DFT results

step CH3CH2OH* → CH2CH2OH* + H* on DMBD-precovered Ru(0001) (1.3 DMBD/nm²), 1.59 nm² cell, dmbd: 2,3-dimethylbutadiene by harmonic transition-state theory on optB88-vdW//rev-vdW-DF2 (remark: the same calculation in rev-vdW-DF2 missed its lab check on clean surfaces' barriers; any barrier to entering the layer is left out) → base-10 logarithm of the reaction probability per incident gas molecule at 300 °C, if not blocked by the layer -3.3